Computed values

rev-vdW-DF2//r2SCAN+rVV10 run on bare Ru(0001), reaction [C3H4F3S]* + HfCl4 → Cl* + [C3H4F3S]HfCl3 at a full inhibitor layer of CF3C2H4SH (bound by CF3C2H4SH → C3H4SF3* + ½ H2; 5.7 per nm²), 1.57 nm² cell (remark: not checked against measurements; an inhibitor lifts off the surface, over an unknown barrier; from a constrained structure, not a true saddle; includes a rearrangement of the surface; the top may be a constrained point on the way into the layer) finished: E_TS relative to the separated reactants = 2.30 eV
r2SCAN+rVV10 run on H-terminated Co(0001) with one H atom in every fcc hollow, reaction Ru(tmm)(CO)3 → C7H5O3Ru* + H* (by C-H scission; Ru(tmm)(CO)3 = tricarbonyl(trimethylenemethane)ruthenium), 0.84 nm² cell finished: C–H separation at the saddle point for the bond that breaks = 1.87 Å, lower limit of the transition-state imaginary frequency = 746 cm⁻¹
r2SCAN+rVV10 run on bare Cu(110) surface, MoO2Cl2 adsorbed on a full inhibitor layer of butanethiol (bound by BuSH → C4H9S* + ½ H2; 5.6 per nm²), 1.08 nm² cell (remark: not checked against measurements) finished: ΔE_ads for the molecularly adsorbed state (negative = stable) = -0.45 eV
HSE06-D3(BJ)//r2SCAN+rVV10 run on a-HfO₂ slab with 6.7 surface OH per nm², reaction MoCl5 → MoCl4* + Cl* at a full inhibitor layer of trimethoxy(propyl)silane (bound by Si(nPr)(OMe)3 + H* → SiC5H13O2* + CH4O; 2.5 per nm²), 1.19 nm² cell (remark: not checked against measurements; from a constrained structure, not a true saddle; one patch of a glass that a learned potential made) finished: E_TS relative to the separated reactants = 0.42 eV, E_TS(inhibited) − E_TS(uninhibited), each at its best site = 3.32 eV
transition-state theory on optB88-vdW//r2SCAN+rVV10 run on a-SiO₂ slab with 4.1 surface OH per nm², reaction O-H* + TiBr4 → O-TiBr3* + HBr at a full inhibitor layer of (dimethylamino)trimethylsilane (bound by SiMe3(NMe2) + H* → SiC3H9* + C2H7N; 2.8 per nm²), 1.45 nm² cell, gas at 10 Pa (remark: not checked against measurements; one patch of a glass that a learned potential made; the slab has a lower form; with estimated vibrations) finished: log10(k/s⁻¹) from the adsorbed state at 400 °C = -3.5
transition-state theory on rev-vdW-DF2//r2SCAN+rVV10 run on bare W(110) surface, reaction Si2Cl6 → Si(SiCl3)Cl2* + Cl* at a full inhibitor layer of butanethiol (bound by BuSH → C4H9S* + ½ H2; 6.1 per nm²), less one molecule per cell,, 1.48 nm² cell, gas at 10 Pa (remark: not checked against measurements; from a constrained structure, not a true saddle; the reference layer relaxed to a lower form; the top may be a constrained point on the way into the layer; with estimated vibrations) finished: Arrhenius E_a of the reaction from the adsorbed state at 400 °C = 1.04 eV, log10(k/s⁻¹) from the adsorbed state at 400 °C = 4.7, log10(forward TOF / s⁻¹) at 400 °C, without the back reaction = -5.7
transition-state theory on r2SCAN+rVV10 run on clean (100) surface of TiN, reaction MoCl5 → MoCl4* + Cl* at a full inhibitor layer of octylphosphonic acid (bound by OctPO3H2 → PC8H18O3* + ½ H2; 5.0 per nm²), 1.78 nm² cell, gas at 10 Pa (remark: not checked against measurements; a product has no bond to the surface, and might desorb; an unconfirmed saddle; with estimated vibrations) finished: log k_b (base 10, backward reaction, s⁻¹) at 400 °C = -0.5
transition-state theory on HSE06-D3(BJ)//r2SCAN+rVV10 run on (0001) face of beta-Si₃N₄ with a mixed termination of 6.0 Cl and 6.0 NH per square nanometre, tetrakis(ethylmethylamido)hafnium adsorbed, 1.50 nm² cell (remark: not checked against measurements) finished: log10 of the rate constant for non-dissociative desorption in s⁻¹ at 150 °C = 10.6, log10 of the rate constant for non-dissociative desorption in s⁻¹ at 250 °C = 12.2
r2SCAN+rVV10 run on bare Mo(110) surface, (cyclopentadienyl)indium adsorbed on a full inhibitor layer of butanethiol (bound by BuSH → C4H9S* + ½ H2; 5.9 per nm²), less one molecule per cell,, 1.54 nm² cell (remark: not checked against measurements) finished: ΔE_ads for the molecularly adsorbed state (negative = stable) = -0.32 eV
transition-state theory on HSE06-D3(BJ)//r2SCAN+rVV10 run on hydroxylated w-ZnO(0001) with 5.6 bridging OH nm⁻², reaction Ru(EtCp)2 → Ru(EtCp)* + EtCp* (Ru(EtCp)2 = bis(ethylcyclopentadienyl)ruthenium) at a full inhibitor layer of (dimethylamino)trimethylsilane (bound by SiMe3(NMe2) + H* → SiC3H9* + C2H7N; 2.8 per nm²), 1.44 nm² cell, gas at 10 Pa (remark: not checked against measurements; from a constrained structure, not a true saddle; other bonds change too; the final products' energy is unknown; the polar slab has an unscreened field; with estimated vibrations) finished: log10 of the net rate per site in s⁻¹ at 150 °C, ignoring competing reactions = -64.8, log10 of the net rate per site in s⁻¹ at 250 °C, ignoring competing reactions = -52.6, log10 of the net rate per site in s⁻¹ at 350 °C, ignoring competing reactions = -44.2
r2SCAN+rVV10 run on non-crystalline RuO₂ skin on Ru(0001) carrying 3.8 OH groups per nm² (native oxide of ruthenium, modelled), reaction O-H* + Hf(NMe2)4 → O-Hf(NMe2)3* + HNMe2 (Hf(NMe2)4 = tetrakis(dimethylamido)hafnium) at a full inhibitor layer of acetylacetone (enol) (bound by Hacac + OH* → C5H7O2* + H2O; 2.5 per nm²), less one molecule per cell,, 1.57 nm² cell (remark: an unconfirmed saddle; one patch of a glass that a learned potential made; other bonds change too) finished: q_B(reacting O, TS) from Bader charge analysis = -0.94 e, q_B(reacting H, TS) from Bader charge analysis = 0.43 e, q_B(reacting Hf, TS) from Bader charge analysis = 2.54 e, q_B(reacting N, TS) from Bader charge analysis = -1.14 e
r2SCAN+rVV10 run on bare amorphous Al₂O₃ surface, (1-ethyl-1,4-cyclohexadiene)(ethylbenzene)ruthenium adsorbed, 1.11 nm² cell (remark: crowded by its periodic images; includes a rearrangement of the surface; one patch of a glass that a learned potential made) finished: Δμ_z of the cell on adsorption, with z along the outward normal and positive meaning positive end outward = 1.41 e Å, ZPVE contribution to the adsorption energy = 0.08 eV, ΔS_ads^harm at 250 °C, 1 bar = -211 J/(mol K)